Computed values

Formula & Symmetry & Case & Functional & Remark & Result \\
\hline
BaPdSb2Zn(110) surface & P4/nmm & 7.1 Å film & r²SCAN & - & work function 3.83 eV \\
tetragonal perovskite NbO3Sr(100) surface & I4/mcm & 11.3 Å film & HSE06 & doubtful: it includes the strain energy of another functional's geometry & surface energy 1.35 J/m² \\
GeMn2(10-10) surface & P-62m & 16.7 Å film & r²SCAN & - & magnetic moment 2.22 μB per atom \\
BaLaSb & I4/mmm & - & HSE06 & - & density of states within about 0.4 eV of the Fermi level 0.894 states/eV per atom \\
N4NbTiZr2(110) surface & P4mm & 11.1 Å film & PBEsol & - & density of states within about 0.2 eV of the Fermi level 0.349 states/eV per atom \\
HgO (mercuric oxide) & P3_221 & Sb_Hg, 1 in 12 & rVV10 & - & substitution energy -1.18 eV \\
ZrCrNi4 & F-43m & Nb substituting for Zr, 1 in 4 & r²SCAN & not the ground state & density of states within about 0.4 eV of the Fermi level 0.849 states/eV per atom; spin polarisation near the Fermi level -10.08 %; net spin moment of the cell 20.89 μB; largest spin moment on one atom 3.575 μB \\
Co10IrNi3 & P3m1 & - & PBEsol+DMFT & - & largest lasting moment of a d shell in the paramagnet 1.022 μB; largest instantaneous moment of a d shell 1.694 μB \\